crystal	space group	theory	result
LaRuRh2Ga4	R-3m	r2SCAN	lanthanum 5d occupation number per atom 2.1; mean energy of the filled lanthanum 5d states measured from the Fermi level -1.89 eV; lanthanum 4f occupation number per atom 0.1; mean energy of the filled lanthanum 4f states measured from the Fermi level -1.51 eV; ruthenium 4d occupation number per atom 7.5; mean energy of the filled ruthenium 4d states measured from the Fermi level -2.23 eV
C6H10GdN3O11P2	C2/c	r2SCAN+rVV10	hydrogen 1s occupation number per atom 0.6; H 1s-band center vs. VBM (occupied states) -5.23 eV
ordered EuNi2Ge0.5Si1.5	P4mm	r2SCAN	europium 5d occupation number per atom 2.0; mean energy of the filled europium 5d states measured from the Fermi level -3.48 eV; europium 4f occupation number per atom 6.7; mean energy of the filled europium 4f states measured from the Fermi level -0.38 eV; nickel 3d occupation number per atom 8.9; mean energy of the filled nickel 3d states measured from the Fermi level -2.21 eV
Sc4Ta2Al3C3	C2/c	r2SCAN	carbon 2p occupation number per atom 3.4; mean energy of the filled carbon 2p states measured from the Fermi level -3.19 eV
C13H9FN4O4	P-1	r2SCAN+rVV10	nitrogen 2p occupation number per atom 2.5; N 2p-band center vs. VBM (occupied states) -6.53 eV; fluorine 2p occupation number per atom 5.2; F 2p-band center vs. VBM (occupied states) -6.24 eV
La5RuBi2	Pnma	r2SCAN+rVV10	bismuth 6s occupation number per atom 1.6; mean energy of the filled bismuth 6s states measured from the Fermi level -10.98 eV; bismuth 6p occupation number per atom 3.6; mean energy of the filled bismuth 6p states measured from the Fermi level -2.56 eV
CeAg2TeO6	R-3	r2SCAN	silver 4d occupation number per atom 9.9; Ag 4d-band center vs. VBM (occupied states) -1.43 eV; cerium 5d occupation number per atom 1.5; Ce 5d-band center vs. VBM (occupied states) -3.78 eV; cerium 4f occupation number per atom 0.9; Ce 4f-band center vs. VBM (occupied states) -1.87 eV
1T-Gd2CCl2	P-3m1	r2SCAN+rVV10	gadolinium 5d occupation number per atom 1.8; gadolinium 4f occupation number per atom 7.1; Gd 4f-band center vs. VBM (occupied states) -3.89 eV; carbon 2p occupation number per atom 3.4; C 2p-band center vs. VBM (occupied states) -0.51 eV; chlorine 3p occupation number per atom 5.4
Rb2BaHgCl6	P2_1/c	r2SCAN+rVV10	chlorine 3p occupation number per atom 5.7; Cl 3p-band center vs. VBM (occupied states) -1.11 eV
Tl2Mn3F8	C2/m	r2SCAN+U	thallium 6s occupation number per atom 1.9; Tl 6s-band center vs. VBM (occupied states) -3.36 eV; thallium 6p occupation number per atom 0.4; Tl 6p-band center vs. VBM (occupied states) -4.33 eV; manganese 3d occupation number per atom 5.1; Mn 3d-band center vs. VBM (occupied states) -2.06 eV
Ba3ZnTa2O9	P-3m1	r2SCAN	barium 5p occupation number per atom 5.9; Ba 5p-band center vs. VBM (occupied states) -10.25 eV; zinc 3d occupation number per atom 10; Zn 3d-band center vs. VBM (occupied states) -3.99 eV; tantalum 5d occupation number per atom 2.4; Ta 5d-band center vs. VBM (occupied states) -3.24 eV
Ir2MnGa	P4/mmm	r2SCAN	iridium 5d occupation number per atom 8.1; mean energy of the filled iridium 5d states measured from the Fermi level -3.24 eV; manganese 3d occupation number per atom 5.5; mean energy of the filled manganese 3d states measured from the Fermi level -3.00 eV; gallium 4s occupation number per atom 1.1; mean energy of the filled gallium 4s states measured from the Fermi level -8.27 eV
AuScOSe	P222_1	r2SCAN	selenium 4p occupation number per atom 4.6; Se 4p-band center vs. VBM (occupied states) -2.92 eV
ordered Cr2Sn0.5Ge0.5N	P-6m2	r2SCAN	chromium 3d occupation number per atom 4.8; mean energy of the filled chromium 3d states measured from the Fermi level -2.81 eV; tin 5s occupation number per atom 1.4; mean energy of the filled tin 5s states measured from the Fermi level -8.33 eV; tin 5p occupation number per atom 2.8; mean energy of the filled tin 5p states measured from the Fermi level -4.33 eV
VTe4O12	P1	r2SCAN	oxygen 2p occupation number per atom 4.9; O 2p-band center vs. VBM (occupied states) -3.89 eV
β-tridymite SiO2	P63/mmc	r2SCAN	silicon 3p occupation number per atom 0.9; Si 3p-band center vs. VBM (occupied states) -4.82 eV; oxygen 2p occupation number per atom 5.2; O 2p-band center vs. VBM (occupied states) -2.89 eV